Calculated properties

crystal, symmetry, system, functional, remark, calculated band gap Eg [eV]
ordered Mg3Si0.5Ge1.5, "Imma, #74", -, WC, -, 0.0
AsMnSr, "P4/nmm, #129", at 4.5 GPa, HSE06, doubtful: it relaxed to a cell whose proportions differ from the given one's by over 8%, 0.0